[HISS] an O vacancy with added F near the interface of amorphous SiO2 on amorphous InGaZnO4, 0.3 Å into the amorphous SiO2 from interface 1 (remark: one site in one model; not checked against measurements): energy required to remove the F atom to a free neutral atom at fixed defect charge +1 = 6.78 eV, energy gain on capture of a free F atom (positive if bound), Fermi level at the a-InGaZnO4 conduction band minimum = 6.24 eV
[rev-vdW-DF2//r²SCAN+rVV10] SiMe3(NEt2) adsorbed on amorphous SiO2 with 4.1 OH per nm², molecularly adsorbed at 0.69 per nm² (remark: the same calculation in r2SCAN+rVV10 missed its lab check; one small patch, and a learned potential made the glass; the surface is metastable, as it has a lower form; at best metastable, as a reacted form is lower in r2SCAN+rVV10): electronic adsorption energy ΔE_ads, exothermic negative = -1.00 eV
[hybrid DFT (HSE06)] α-TeO2 in P4_12_12, W_Te center: distance between W and its nearest neighbor O in the +2 charge state = 1.71 Å, W dopant offset from the lattice site at q = +2 = 0.12 Å, distance between W and its nearest neighbor O in the 0 charge state = 1.72 Å, W dopant offset from the lattice site at q = 0 = 0.16 Å
[ωB97M-V/SMD//B3LYP-D4 with no outer waters] [Pb(OH)3]- in aqueous media, distorted trigonal pyramidal, singlet: lowest Pb–OH Wiberg bond index = 0.49, largest Pb–O(hydroxo) Wiberg bond index = 0.52
[HSE06-D3(BJ)//r²SCAN+rVV10] amorphous Al2O3 with 7.2 OH/nm², reaction C4H7O2* + H* → nPrCOOH at a full inhibitor layer of butanoic acid (bound by nPrCOOH + OH* → C4H7O2* + H2O; 4.5 per nm²), 1.11 nm² surface unit cell (remark: r2SCAN+rVV10 missed its lab check on layers' densities and losses; one patch of a glass that a learned potential made; other bonds change too; the slab has a lower form): ΔE_rxn (separated products) = 2.23 eV, gaseous product desorption energy = 1.24 eV
[DFT (r2SCAN)] InGaZnO4 quenched into the amorphous state at 3 K ps⁻¹, Zn atom (bonded to 4 O; 3.65 Å from the defect) at an O vacancy holding one H (charge -1; as H on metal; the missing O was bonded to 2 Ga and 1 Zn; nearest metals Zn at 1.4 Å, Ga at 1.4 Å, Ga at 2.0 Å, Zn at 3.4 Å and Zn at 3.7 Å) (remark: such values missed their lab check; a learned potential made the glass; it may ionize in a larger cell; metals trap two of the electrons, and in HSE06 such forms are almost never as stable as charge +1): ⁶⁷Zn quadrupolar coupling constant C_Q = 27.6 MHz, EFG asymmetry parameter η = 0.82
[RPBE] single Sc adatom on L12-Al3Sc(100) with mixed Al/Sc termination, without reconstruction, thermodynamically most stable termination (remark: not checked against measurements; uses lower magnetic states in which it wasn't relaxed): effective formation energy for the stoichiometric composition of the bulk at 300 °C, relative to that bulk = 2.43 eV
[DFT (r2SCAN)] fluorine interstitial defect in a-Ga-Zn-O, Ga/Zn = 1/2, fluoride site at q = -1, bond lengths F–Ga 1.95 Å, F–Zn 2.09 and 2.41 Å, Fermi level at the CBM, relative to ½F2 (remark: a learned potential made the glass; not checked against measurements; one site in one model): formation energy in charge state -1 = -3.66 eV
[optB88-vdW//rev-vdW-DF2] Al(CH3)* → Al* + CH3* on Co(0001) (remark: this method puts whole depositions too far uphill): reaction energy with each species adsorbed separately = 0.62 eV
[r²SCAN+rVV10] rhombohedral HfO2 (111) slab model (space group R3, No. 146, 5 cation layers, no substrate), indexed on a 5.1 × 5.1 × 5.1 Å cell, with 4 H2O taken up on each face per 44 Å² cell, faces named by its polarization as cut (remark: not checked against measurements): energy of the uncleaved crystal above the bulk monoclinic phase (space group P21/c) = 189.1 meV per cation
[HSE06-D3(BJ)//r²SCAN+rVV10 with a ωB97M-V cluster correction] otherwise H-covered Ge(001)-2×1 with its in-plane lattice constant strained by +1.5%, reaction Cl* + H* → HCl(g) (recombinative desorption) with one atom from each of two neighbouring top atoms that aren't dimerised (GeH-Cl and GeH-H), surface cell area 2.64 nm² (remark: not checked against measurements): energy of reaction to the separated products = 0.62 eV, reaction energy, final state = products on the surface before desorption = 0.47 eV, ΔE_des of the gaseous product = 0.16 eV
[HSE06 on r²SCAN geometries] amorphous In-Zn-O with In:Zn = 1:3, Zn atom (bonded to 4 O; 3.27 Å from the defect) at interstitial H (charge -1; as H on metal; nearest metals Zn at 1.6 Å, Zn at 1.7 Å, In at 2.7 Å, Zn at 2.7 Å and In at 2.8 Å) (remark: such values missed their lab check; a learned potential made the glass; usually not the lowest form at this charge): ⁶⁷Zn quadrupolar coupling constant C_Q = 35.4 MHz
[HSE06 on r²SCAN geometries] amorphous mixed oxide of indium, gallium and zinc in the atomic proportions 3:2:1, H atom (neighbours In at 1.86 Å (which has 5 O), In at 2.27 Å (5 O); nearest O at 2.73 and 2.73 Å) at an O vacancy holding one H (charge +1; as H on metal; the missing O was bonded to 3 In and 1 Ga; nearest metals Ga at 2.1 Å, In at 2.2 Å, In at 2.3 Å, In at 2.6 Å and Zn at 3.6 Å) (remark: such values missed their lab check, which had only other elements; a learned potential made the glass): ²H quadrupole coupling constant C_Q = 0.035 MHz, EFG asymmetry parameter η = 0.26
[scalar-relativistic r²SCAN] isolated system of one neutral beryllium atom and one neutral fluorine atom, lowest-energy state found, separate α and β spatial orbitals: expectation value of S² at a separation of 0.25 Å = 0.75, expectation value of S² at a separation of 0.3 Å = 0.75, expectation value of S² at a separation of 0.35 Å = 0.75, expectation value of S² at a separation of 0.4 Å = 0.75, expectation value of S² at a separation of 0.45 Å = 0.75, expectation value of S² at a separation of 0.5 Å = 0.75
[HSE06-D3(BJ) on r²SCAN+rVV10 geometries] one Ar atom on free-standing graphene with a six-atom hole (one ring) (remark: r2SCAN+rVV10 missed its lab check on the few such cases measured): energy of the physisorbed state relative to the separated adsorbate and surface = -0.120 eV
[rev-vdW-DF2] Al-terminated γ-TiAl(110) with one Al atom replaced by O at a depth of 5.5 Å, 4-atom cell indexing, off-site relaxation of O (remark: this method missed its lab check on pure metals): E_sub (O from H2O(g) − H2(g), Al to Al(s)) = 0.27 eV
[DFT (r2SCAN)] In2O3 in the amorphous state, In atom (bonded to 4 O and 1 H; to 5 O without the defect; 2.03 Å from the defect) at interstitial H (charge -1; as H on metal; nearest metals In at 2.0 Å, In at 2.0 Å, In at 2.6 Å, In at 2.8 Å and In at 3.4 Å) (remark: such values missed their lab check, which had only other elements; a learned potential made the glass; usually not the lowest form at this charge): ¹¹⁵In C_Q = 203 MHz, EFG asymmetry parameter η = 0.34
[ωB97M-V with measured sublimation enthalpies and rev-vdW-DF2's formation energy of the solid] reaction Mo((CH3)3CN)2(N(CH3)2)2(g) + 2/3 Si3H8(g) → MoSi2(s) + (CH3)3CNH2(g) + CH3C(CH2)CH3(g) + 2 CH3NCH2(g) + 19/6 H2(g) + 1/2 N2(g) (remark: this method missed its lab check): ΔH(298 K) of reaction = -1.49 eV
[DFT (r2SCAN)] amorphous mixed oxide of indium, gallium and zinc in the atomic proportions 4:1:1, O atom (bonded to 1 In, 1 Ga and 1 Zn; to 3 In and 1 Ga without the defect; 2.33 Å from the defect) at an O vacancy holding one H (charge -1; as H on metal; the missing O was bonded to 3 In and 1 Ga; nearest metals In at 1.6 Å, In at 1.7 Å, In at 2.5 Å, In at 3.3 Å and In at 3.4 Å) (remark: such values missed their lab check; a learned potential made the glass; it may ionize in a larger cell; metals trap two of the electrons, and in HSE06 such forms are almost never as stable as charge +1): ¹⁷O NMR quadrupolar coupling parameter C_Q = 2.89 MHz, EFG asymmetry parameter η = 0.29
[ωB97X-D3(BJ)] gaseous isoprene⁺, doublet, cation of: 2-methyl-1,3-butadiene: ZPVE = 3.071 eV
[r²SCAN+rVV10] hydrogenated amorphous silicon carbonitride (SiCN:H) with 39% H (modelled as Si36N22C28H54), reaction Si-CH3 + HCl → Si-Cl + CH4 of one molecule with one Si-CH3 bond, at one 1.87 Å bond picked for a low transition state and for a low product, with the attacked Si bonded to 2 N and 2 C, and the leaving C to 3 H and 1 Si at angles of 110°, 111° and 113° to the bond, with the molecule beside it, before it reacts (remark: the glass is a bond-switching model): Bader charge on Si at the site of attack = 2.94 e, q_Bader(leaving C) = -0.77 e, QTAIM charge of the molecule's Cl atom = -0.36 e, QTAIM charge of the transferred H atom = 0.33 e
[PBE0-D3(BJ)//ωB97X-D3(BJ)] the gas-phase dissociative ionization e⁻ + Cu(nacnac)(CO) → Cu(CO)⁺ + nacnac + 2 e⁻, nacnac: N,N'-dimethyl-2,4-pentanediiminato (remark: not checked against measurements): thermochemical threshold at 0 K = 11.05 eV
[r²SCAN+rVV10] AlMe3 adsorbed on Mo(110), with half a layer of O in threefold hollows (2×1), coverage 0.89 per nm², intact (remark: not checked against measurements; at best metastable, as a reacted form is lower in r2SCAN+rVV10): adsorption energy with respect to half a free trimethylaluminium dimer = -0.95 eV
[DFT (r2SCAN)] amorphous In-Ga-Zn oxide (In:Ga:Zn = 2:2:1), In atom (bonded to 6 O; 3.63 Å from the defect) at interstitial H (charge -1; as a hydroxyl; nearest metals Ga at 2.7 Å, In at 2.7 Å, In at 2.8 Å, In at 2.9 Å and In at 3.1 Å) (remark: such values missed their lab check, which had only other elements; a learned potential made the glass; metals trap two of the electrons, and in HSE06 such forms are almost never as stable as charge +1): ¹¹⁵In C_Q = -160 MHz, EFG asymmetry parameter η = 0.68